H-terminated Ge(111) (one H per surface Ge atom), recoil ejection of Ge from the surface, Ge kicked along the outward surface normal with 11.12 eV, bonded by 4 Ge-Ge bonds, 2.34 Å beneath the topmost atom, 1.25 nm² supercell, T = 0 K, single trajectory by r²SCAN molecular dynamics -> kinetic energy of the Ge along the normal (at 9.72 fs) 10.08 eV, kinetic energy of the Ge along the normal (at 20.49 fs) 8.74 eV, kinetic energy of the Ge along the normal (at 29.98 fs) 8.17 eV, kinetic energy of the Ge along the normal (at 41.74 fs) 7.57 eV, kinetic energy of the Ge along the normal (at 54.09 fs) 6.55 eV, kinetic energy of the Ge along the normal (at 65.04 fs) 5.31 eV